Q: What does AM05 give for Cr5Ir (P4/mmm, #123) ((001) plane strained biaxially by +1.5%) (remark: doubtful: the smearing may have much effect on the result)?
A: The net magnetic moment μ is 0.05 Bohr magnetons per atom.

Q: What does LAK give for Ni4Mo3WO16 (C2, #5)?
A: The net magnetic moment μ is 0.33 Bohr magnetons per atom.

Task: estimate the DFT-r2SCAN result for C4H12Br4FeP (F-43m).
Answer: net magnetic moment μ 0.23 Bohr magnetons per atom

Q: What does PBEsol+SOC give for FePSe4 (C2/m, #12)?
A: The net magnetic moment μ is 0.16 Bohr magnetons per atom.

Q: What does DFT-PBEsol give for PtCo3Ga4 (R3, #146) (opposite spins on successive (0001) layers)?
A: The net magnetic moment μ is 0.00 Bohr magnetons per atom.

Q: What does DFT-PBEsol give for Sr2TiRuO6 (I4/mmm, #139)?
A: The net magnetic moment μ is 0.20 Bohr magnetons per atom.

Q: What does PBEsol+SOC give for Li2ReCl6 (P-31m) (remark: not the ground state)?
A: The net magnetic moment μ is 0.32 Bohr magnetons per atom.

Q: What does AM05 give for ZrMnGe (P-62m, #189) (120° magnetically ordered state)?
A: The net magnetic moment μ is 0.00 Bohr magnetons per atom.

Task: estimate the AM05 result for CoNi6Sb (P4/mmm, #123) ((110) plane strained biaxially by +1%).
Answer: net magnetic moment μ 0.52 Bohr magnetons per atom

Q: What does DFT-HSE06 give for Gd3SnO (Pm-3m)?
A: The net magnetic moment μ is 4.61 Bohr magnetons per atom.

Q: What does DFT-r2SCAN give for CrNi3 (R-3m, #166)?
A: The net magnetic moment μ is 0.53 Bohr magnetons per atom.

Q: What does DFT-PBEsol give for MnCO3 (P2/c, #13) (120° spiral magnetic order)?
A: The net magnetic moment μ is 0.00 Bohr magnetons per atom.